{"compound": "SrCa(CO3)2", "space_group": "C2/c, #15", "method": "DFT-r2SCAN", "field gradient Vzz (Sr) [×10²¹ V/m²]": 2.53, "field gradient's asymmetry (Sr)": 0.29, "quadrupole coupling size (Sr) [MHz]": 18.6, "highest NQR line (Sr) [MHz]": 3.08, "field gradient Vzz (Ca) [×10²¹ V/m²]": -1.40, "field gradient's asymmetry (Ca)": 0.70}
{"compound": "CsLi3Sn4Br12", "space_group": "Im-3, #204", "method": "r2SCAN+rVV10", "field gradient Vzz (Cs) [×10²¹ V/m²]": 0.00, "field gradient Vzz (Li) [×10²¹ V/m²]": 0.18, "field gradient's asymmetry (Li)": 0.09, "quadrupole coupling size (Li) [MHz]": 0.174, "highest NQR line (Li) [MHz]": 0.087, "field gradient Vzz (Sn) [×10²¹ V/m²]": 0.61}